We ran LDA on Sn4S5TeSe2 in Cm and found that its volume is 25 Å³ per atom.

We ran PET-OMat-S (machine-learned potential) on Pt2Si3 in P63/mmc and found that its volume is 16 Å³ per atom.

We ran PET-OMAD-S (machine-learned potential) on ZnCdP4 in F222 and found that its volume is 20 Å³ per atom.

When GaNi2Sb in Pmn21 is calculated with PBE, the volume is 16 Å³ per atom.

When FeCoNa2F6 in C2/m is calculated with PBE, the volume is 12 Å³ per atom.

When AlInSb2 in Pmn21 is calculated with LDA, the volume is 31 Å³ per atom.

When HfTiO4 in Pmn21 is calculated with SevenNet-l3i5+D3(BJ) (machine-learned potential), the volume is 19 Å³ per atom.

We ran PBE on Pt2GeSi in Pmn21 and found that its volume is 16 Å³ per atom.